Computed values

At the PBEsol+DMFT level, a neutral vanadium antisite on the tellurium site (site 2 of 4) in TaTe8V3 (P-6m2, no. 187) (36-atom supercell) shows a largest lasting moment of a d shell in the paramagnet of 2.475 μB and a largest instantaneous moment of a d shell of 2.890 μB.
According to PBEsol+DMFT, neutral V_Fe in Cu2FeS4Sn (P-42m, no. 111) (32-atom supercell) has a largest lasting moment of a d shell in the paramagnet of 3.087 μB and a largest instantaneous moment of a d shell of 3.196 μB.
According to PBEsol+DMFT, Al4Co4Rh2Ru2Ta3Ti (Fmm2, no. 42) has a largest lasting moment of a d shell in the paramagnet of 0.609 μB, a largest instantaneous moment of a d shell of 1.550 μB and a mass enhancement of the quasiparticles of 1.782.
According to PBEsol+DMFT, FePd2Ni5 (Pbam) has a largest lasting moment of a d shell in the paramagnet of 2.769 μB and a largest instantaneous moment of a d shell of 2.922 μB.
According to PBEsol+DMFT, Na substituting for La in LaNiO3 (R-3c) (1 in 8) has a largest lasting moment of a d shell in the paramagnet of 0.435 μB and a largest instantaneous moment of a d shell of 1.304 μB.
At the PBEsol+DMFT level, a (110) slab of Fe2GaMn (Fm-3m, no. 225) (7.9 Å thick film) (remark: not the ground state) shows a largest lasting moment of a d shell in the paramagnet of 2.826 μB and a largest instantaneous moment of a d shell of 3.181 μB.
According to PBEsol+DMFT, AsAuC2Mn4 (P-6m2, no. 187) has a largest lasting moment of a d shell in the paramagnet of 2.464 μB and a largest instantaneous moment of a d shell of 2.919 μB.
According to PBEsol+DMFT, MoVS3Se (P3m1) has a largest lasting moment of a d shell in the paramagnet of 0.557 μB and a largest instantaneous moment of a d shell of 1.851 μB.
At the PBEsol+DMFT level, F_O (next to 2 Ti and 1 W) in O4TiW (I-4m2, no. 119) (5% F substitution) shows a largest lasting moment of a d shell in the paramagnet of 0.035 μB and a largest instantaneous moment of a d shell of 1.246 μB.
According to PBEsol+DMFT, neutral V_Ge in Ge2Ni (Fm-3m, no. 225) (24-atom supercell) has a largest lasting moment of a d shell in the paramagnet of 0.029 μB and a largest instantaneous moment of a d shell of 0.992 μB.
According to PBEsol+DMFT, a nanosheet of AuCoF6 (P-1, no. 2) (1-layer slab) has a largest lasting moment of a d shell in the paramagnet of 3.776 μB and a largest instantaneous moment of a d shell of 3.804 μB.
According to PBEsol+DMFT, Te_Mo in MoO5V (P4/n, no. 85) (1 in every 4 substituted) has a largest lasting moment of a d shell in the paramagnet of 0.326 μB and a largest instantaneous moment of a d shell of 1.531 μB.
At the PBEsol+DMFT level, Cu3Ir4O12 (Im-3, no. 204) shows a largest lasting moment of a d shell in the paramagnet of 0.035 μB and a largest instantaneous moment of a d shell of 0.331 μB.
At the PBEsol+DMFT level, Ru_Rh in O6Rh2Sr (P-31m, no. 162) (1 in every 6 substituted) shows a largest lasting moment of a d shell in the paramagnet of 0.552 μB and a largest instantaneous moment of a d shell of 1.799 μB.
At the PBEsol+DMFT level, a (101) slab of FeNi (I4_1/amd, no. 141) (12.5 Å thick film) shows a largest lasting moment of a d shell in the paramagnet of 2.680 μB and a largest instantaneous moment of a d shell of 2.847 μB.
At the PBEsol+DMFT level, Co2NiPd6 (Fmmm, no. 69) shows a largest lasting moment of a d shell in the paramagnet of 1.862 μB and a largest instantaneous moment of a d shell of 1.994 μB.